DFT results

## interstitial O in amorphous Ga-Zn oxide (Ga:Zn = 2:1), at a site where it rests at charge 0 as a peroxide ion, with O bonded to Ga at 1.89 Å, Zn at 2.10 Å, and O bonded to Ga at 1.95 Å, Zn at 2.16 Å, Zn at 2.22 Å
HSE06 results
remark: a learned potential made the glass; not checked against measurements, and a related check on crystals missed; a single hole may be bound too weakly; one site in one model; includes a lasting rearrangement of the glass
(0/1−) defect level below the bottom of the conduction band: 1.22 eV
(1−/2−) defect level below the bottom of the conduction band: 2.20 eV
(0/1−) defect level above the top of the valence band: 2.08 eV
(1−/2−) defect level above the top of the valence band: 1.11 eV

## hydrogen interstitial (H_i) in a-InGaZnO4 quenched at a rate of 270 K/ps, mean of the samples
r²SCAN results
remark: a learned potential made the glass; not checked against measurements; the RPA puts such levels lower in energy; some of its traps are shallow in r2SCAN, and may ionise in a larger cell
energy of the conduction band minimum relative to the (+1/-1) transition level, between each charge state's most favourable site: -0.64 eV

## Si_BV_N in an unsupported honeycomb BN monolayer (h-BN)
r2SCAN+rVV10 results
remark: the conduction band edge is a weakly bound state; such values missed their lab check
(2+/1+) defect level below the bottom of the conduction band: 6.79 eV
(1+/0) defect level below the bottom of the conduction band: 4.58 eV
(0/1−) defect level below the bottom of the conduction band: 0.95 eV

## amorphous indium zinc oxide (2:1 In:Zn) with one O replaced by N, in place of an O atom that had three In nearest neighbors at 2.04, 2.05 and 2.11 Å
HISS results
remark: a learned potential made the glass; not checked against measurements, and a related check on crystals missed; a single hole may be bound too weakly; one site in one model
(0/1−) defect level below the bottom of the conduction band: 0.78 eV
(0/1−) defect level above the top of the valence band: 1.99 eV

## interstitial H in amorphous In-Ga-Zn oxide (In:Ga:Zn = 5:1:6), mean over samples
r²SCAN results
remark: a learned potential made the glass; not checked against measurements; the RPA puts such levels lower in energy
charge transition level ε(+1/-1) below the CBM using the lowest-energy site of each charge state (-1 state restricted to the hydride): -1.12 eV

## interstitial H in a non-crystalline In-Ga-Zn mixed oxide (In:Ga:Zn = 2:3:1 by moles of metal), site-averaged
r²SCAN results
remark: a learned potential made the glass; not checked against measurements; the RPA puts such levels lower in energy
(+1/-1) CTL below the CBM (hydridic H only at charge -1): -1.01 eV

## interstitial oxygen in amorphous indium zinc oxide (In:Zn = 1:1), site with a peroxide configuration at q = 0, O–Zn and O–In bonds of 1.96 and 2.13 Å on one O and 1.92 and 2.35 Å on the other, respectively
HISS results
remark: a learned potential made the glass; not checked against measurements, and a related check on crystals missed; one site in one model
(0/2−) defect level below the bottom of the conduction band: 1.05 eV
(0/2−) defect level above the top of the valence band: 1.70 eV

## interstitial O2 in amorphous InGaZnO_x (In:Ga:Zn = 4:2:3), site next to a void, relaxing at q = 0 to triplet O2 with no O–metal bonds
DD-PBE0 results
remark: a learned potential made the glass; not checked against measurements, and a related check on crystals missed; one site in one model
(0/2−) defect level below the bottom of the conduction band: 1.13 eV
(0/1−) defect level below the bottom of the conduction band: 1.41 eV
(1−/2−) defect level below the bottom of the conduction band: 0.84 eV

## amorphous indium gallium oxide (3:1 In:Ga) with one O replaced by N, O site originally coordinated by two Ga at 1.84 and 1.88 Å and one In at 2.18 Å
r²SCAN results
remark: a learned potential made the glass; not checked against measurements, and a related check on crystals missed; a single hole may be bound too weakly; one site in one model
(1+/0) defect level below the bottom of the conduction band: 0.25 eV
(0/1−) defect level below the bottom of the conduction band: 0.38 eV
(1+/0) defect level above the top of the valence band: 1.03 eV
(0/1−) defect level above the top of the valence band: 0.90 eV

## +2 charge state of a peroxide created by self-trapping of holes in a-In-Zn-O (In-to-Zn ratio of 1 to 3), within a few Å of an O site at EV, original Zn–O bond distances 1.91/1.93/1.97/2.18 Å
r²SCAN results
remark: a learned potential made the glass; not checked against measurements, and a related check on crystals missed; one site in one model; the holes would rather be in the valence band
(2+/0) defect level below the bottom of the conduction band: 0.97 eV
(2+/0) defect level above the top of the valence band: -0.01 eV

## N_O in amorphous In-Ga-Zn-O (In:Ga:Zn = 1:3:2), in place of an O atom that had three Ga nearest neighbors at 1.87, 1.87 and 1.88 Å
HISS results
remark: a learned potential made the glass; not checked against measurements, and a related check on crystals missed; one site in one model
(1+/1−) defect level below the bottom of the conduction band: 1.87 eV
(1+/1−) defect level above the top of the valence band: 1.97 eV

## interstitial O in a non-crystalline In-Ga-Zn mixed oxide (In:Ga:Zn = 2:1:2 by moles of metal), peroxide site, distances for charge 0: r(Zn–O_a) = 1.94, 1.95 Å, r(Ga–O_b) = 1.90 Å, r(Zn–O_b) = 2.10 Å
HSE06 (relaxed in HSE06) results
remark: a learned potential made the glass; not checked against measurements, and a related check on crystals missed; one site in one model
(0/1−) defect level below the bottom of the conduction band: 0.10 eV
(1−/2−) defect level below the bottom of the conduction band: 1.25 eV
(0/2−) defect level above the top of the valence band: 1.62 eV
(0/1−) defect level above the top of the valence band: 2.20 eV
(1−/2−) defect level above the top of the valence band: 1.05 eV

## interstitial O in a non-crystalline In-Ga-Zn mixed oxide (In:Ga:Zn = 4:1:1 by moles of metal), site hosting a peroxo group at defect charge 0, one O having In neighbors at 2.12 and 2.29 Å, its partner Ga at 2.07 Å and In at 2.17 and 2.49 Å
HSE06 (relaxed in HSE06) results
remark: a learned potential made the glass; not checked against measurements, and a related check on crystals missed; one site in one model
(0/1−) defect level below the bottom of the conduction band: 0.56 eV
(0/1−) defect level above the top of the valence band: 1.74 eV

## F_O in amorphous In-Ga-Zn-O (In:Ga:Zn = 1:4:1), O site originally coordinated by two Ga at 1.87 and 2.10 Å and one In at 2.18 Å
HSE06 (relaxed in HSE06) results
remark: a learned potential made the glass; not checked against measurements; one site in one model
(1+/1−) defect level below the bottom of the conduction band: -0.89 eV

## amorphous indium gallium oxide (1:1 In:Ga) with one O replaced by Cl, where the host O had one 1.83 Å bond to Ga and two bonds to In of 2.11 and 2.16 Å
HSE06 (relaxed in HSE06) results
remark: a learned potential made the glass; not checked against measurements; one site in one model
(1+/1−) defect level below the bottom of the conduction band: -0.88 eV

## amorphous indium gallium oxide (2:1 In:Ga) with one O replaced by N, where the host O had one 1.83 Å bond to Ga and two bonds to In of 2.03 and 2.11 Å
HSE06 (relaxed in HSE06) results
remark: a learned potential made the glass; not checked against measurements, and a related check on crystals missed; the RPA puts such levels lower in energy; one site in one model
(1+/1−) defect level below the bottom of the conduction band: 0.48 eV